* trigonal Ba3CaO8Sn2 [P-3m1, #164]: r2SCAN meta-GGA (remark: doubtful: two programs disagree under PBEsol) hole conductivity effective mass (directional harmonic mean) 1.138 m0
* tetragonal InY2Zn2 [P4/mbm, #127]: PET-OMat-S (machine-learned potential) cell volume per atom 23.0 Å^3/atom
* monoclinic AsBiIn4PSb [Pm, #6]: HSE06 hybrid DFT computed energy band gap 0.00 eV
* orthorhombic CaGd3Se4 [Cmmm, #65]: HSE06 hybrid DFT (remark: not the ground state) net magnetization 2.74 μB per atom
* monoclinic Be2Cd2SSe4Zn [Cm, #8], 50% unlike-species pairs, P1 ordering: DFT (PBEsol) cell volume per atom 21.5 Å^3/atom
* Li2BeSnSe4 [I-4], at 1 GPa: HSE06 hybrid DFT computed energy band gap 2.93 eV
* Ca4Cu8PbGeAs6 [I-42m]: HSE03 electronic DOS in a window of about ±0.4 eV centered on the Fermi energy 0.230 states/eV per atom
* rhombohedral AlGa4N6P [R3, #146]: PET-OMat-S+D3(BJ) (machine-learned potential) ΔH_f -0.57 eV per atom
* La2SmAg [I4/mmm]: DFT (PBEsol) (remark: not the ground state) electronic DOS in a window of about ±0.2 eV centered on the Fermi energy 3.332 states/eV per atom, spin polarisation of the electronic states near the Fermi level 60.73 %, maximum spin magnetic moment on a single atom 5.700 μB
* tetragonal La2O2P [I4/mmm, #139]: PET-OMat-S (machine-learned potential) cell volume per atom 20.9 Å^3/atom
* ThSi2-type yttrium disilicide, +1.2% (001) biaxial strain: HSE06 hybrid DFT electronic DOS in a window of about ±0.2 eV centered on the Fermi energy 0.329 states/eV per atom, energy relative to the unstrained structure 1.515 meV per atom, mean biaxial stress (tension positive) 0.495 GPa
* C6H10O3 [P32], at 8 GPa: r2SCAN+D3(BJ) (remark: without LO-TO splitting) highest optical phonon frequency at Γ 3345 cm^-1